With HSE, we obtain for the (10-10) facet of OsZrAs [P-62m] (slab thickness = 11.3 Å) a theoretical band gap of 0.00 eV. When bulk OsZrAs (C22 (Fe2P type), P-62m) is measured, the band gap is 0 eV (a metal, no gap).